DFT results

(110) Sr3Bi2O surface in Cmcm, No. 63, 11.3 Å thin film
functional: r2SCAN+D3(BJ)
surface energy: 0.74 J/m2

(001) Mg8AuAl2 surface in Immm, No. 71, 7.1 Å thin film
functional: r²SCAN
remark: doubtful
density of states within about 0.2 eV of the Fermi level: 0.557 states/eV per atom

Si2Te, 2D sheet
functional: vdW-DF3-opt2
work function: 4.18 eV

Na3HF2 in P-3m1, No. 164
functional: HSE
volume: 12.9 Å³/atom

two-layer pseudowollastonite (monocalcium silicate), Pt-for-Si substitution (site 1 of 2), site fraction 1/6
functional: HSE
theoretical widest gap near the Fermi level: 2.306 eV
theoretical gap between filled and empty levels: 1.813 eV
net spin moment of the cell: 2 μB
largest spin moment on one atom: 0.770 μB

Cu3AsS4 in Pmn21, No. 31, Sb-for-S substitution (site 2 of 3), site fraction 1/16
functional: SCAN+rVV10
remark: doubtful: it includes the strain energy of another functional's geometry
substitution energy: 1.80 eV

(100) MoFeRhNi surface in I-4m2, No. 119, 9.1 Å thin film
functional: r²SCAN
remark: doubtful
density of states within about 0.2 eV of the Fermi level: 0.864 states/eV per atom
spin polarisation near the Fermi level: -16.99 %
largest spin moment on one atom: 3.130 μB

(11-20) IrCo4Ni3 surface in P3m1, No. 156, 6.3 Å thin film
functional: HSE12s
theoretical band gap: 0.00 eV

NbNi2 in Cmcm
functional: HSE
theoretical band gap: 0.00 eV

BaPd4SnP2 in P4/mmm, No. 123, neutral P on the Pd site, 32-atom supercell, elemental reference states
functional: SevenNet-0 (machine-learned potential)
formation energy: 0.72 eV

Ca6TiO8 in Fm-3m, No. 225, neutral missing O atom (5-fold site), 30-atom supercell, elemental reference states
functional: r²SCAN
formation energy: 6.91 eV

Mg2RuCoSb2 in C2/c, neutral Mg-on-Co antisite, 24-atom cell
functional: vdW-DF-cx
density of states within about 0.4 eV of the Fermi level: 0.564 states/eV per atom
spin polarisation near the Fermi level: -0.61 %
net spin moment of the cell: 0.459 μB
largest spin moment on one atom: 0.258 μB

La10In3Sb3 in P-62m, No. 189, neutral native In interstitial, supercell size: 32 atoms
functional: HSE
density of states within about 0.4 eV of the Fermi level: 0.763 states/eV per atom

BeTlSbCl6 in P3, No. 143, 2D sheet, 1 layer thick
functional: r²SCAN
remark: doubtful
electron affinity: 1.69 eV

Li3MoO3F3 in R3, No. 146
functional: GGA-PBEsol
bulk modulus: 63 GPa

Ag4Al3, (100) thin film, approximately 11 Å thick, {211} in cubic notation, with copper replacing the outermost silver
functional: HSE
theoretical band gap: 0.00 eV

(100) FrNa2P surface in Pmmn, No. 59, 9.9 Å thin film
functional: PET-MAD-S 1.6 (machine-learned potential)
surface energy: 0.36 J/m2

(110) HfV2O6 surface in C2/m, No. 12, 12.9 Å thin film
functional: r2SCAN+D3(BJ)
electron affinity: 4.40 eV

Mo2WPt12 in I4/m, No. 87
functional: BEEF-vdW
remark: doubtful: it includes the strain energy of another functional's geometry
formation energy: -0.23 eV/atom

Ta3Ru4Cu in Pmmm, No. 47, neutral missing Cu atom, 32-atom supercell, elemental reference states
functional: PET-OMAD-S (machine-learned potential)
formation energy: 1.47 eV

Pd2AuCu2 in C2/m, (001) surface, 4.3 Å film
functional: HSE
remark: doubtful: it includes the strain energy of another functional's geometry
surface energy: 1.54 J/m2

ordered Na0.5Li0.5BaH3 in P4/mmm, No. 123, neutral missing Na atom, 40-atom supercell, elemental reference states
functional: SG4
formation energy: 2.53 eV

(010) Ti3Ru surface in Cmcm, No. 63, 13.3 Å thin film
functional: GGA-PBEsol
surface energy: 2.15 J/m2

MnIn2S2Se2 in Cm, Fe substituting for Mn, 1 in 4
functional: GGA-PBEsol
density of states within about 0.4 eV of the Fermi level: 0.265 states/eV per atom
spin polarisation near the Fermi level: 39.70 %
net spin moment of the cell: 0.658 μB
largest spin moment on one atom: 3.880 μB

ordered Sc0.5In0.125Ga0.375N in P3m1, No. 156, neutral missing Sc atom (site 4 of 4), 48-atom supercell, elemental reference states
functional: r²SCAN
formation energy: 9.97 eV

ordered Ba0.5Sr0.5CuO4 in P1, No. 1
functional: SCAN
remark: doubtful: it includes the strain energy of another functional's geometry
energy of mixing from BaCuO4 and SrCuO4 in the P-1 structure: 8.406 meV/atom

(11-20) Ru3Ir surface in P-6m2, No. 187, 4.0 Å thin film
functional: r²SCAN
surface energy: 3.36 J/m2

Rh2Pd3, (0001) thin film, thickness ≈ 11 Å, indexed as {111} in the underlying cubic cell
functional: HISS
work function: 4.89 eV

Pd3Se4 in I41/amd, No. 141, Cl-for-Se substitution, site fraction 1/16
functional: r2SCAN+SOC
density of states within about 0.4 eV of the Fermi level: 0.514 states/eV per atom

TaSe3 (tantalum triselenide) in P21/m, No. 11, Pt-for-Ta substitution (site 2 of 2), site fraction 1/8
functional: HSE
remark: doubtful: it includes the strain energy of another functional's geometry
substitution energy: 3.47 eV

(010) Ga5AlN3Sb3 surface in Cm, No. 8, 11.1 Å thin film
functional: HSE
ionization energy: 5.06 eV

(100) TaPt2Ni surface in Pmmn, No. 59, 4.4 Å thin film
functional: PBEsol+DMFT
theoretical band gap: 0.00 eV